First-principles data

| Formula | Space group | Case | Theory | Remark | Apparent carrier conc. n_Hall at 295 K (from magnitude of avg. RH) [×10²² cm⁻³] | Hall mobility per nanometre of carrier mean free path (T = 295 K) [cm2/V·s] |
|---|---|---|---|---|---|---|
| hexagonal La7Pd3 | P63mc, no. 186 | r2SCAN-optimized geometry | r2SCAN + Boltzmann transport with a constant mean free path | this method missed its lab check; the bands' parts of the mean Hall coefficient nearly cancel, so unequal scattering could change even its sign | 1.86 | 1.09 |
| fluorite-type niobium dihydride | - | r2SCAN-optimized geometry | LAK + Boltzmann transport with a constant mean free path | the same calculation in r2SCAN missed its lab check | 4.66 | 1.66 |
| tetragonal NiRhAs | P4/nmm, no. 129 | r2SCAN-optimized geometry | LAK + Boltzmann transport with a constant mean free path | the same calculation in r2SCAN missed its lab check | 2.34 | 0.907 |
| ZrRe2 | P63/mmc | r2SCAN structure | r2SCAN + Boltzmann transport with a constant mean free path | this method missed its lab check; the bands' parts of the mean Hall coefficient nearly cancel, so unequal scattering could change even its sign | 9.58 | 0.564 |